crystal  space group  theory  remark  net moment [μB per atom]
MgTi2Au3  P4/mmm, no. 123  GGA-PBEsol  doubtful  0.2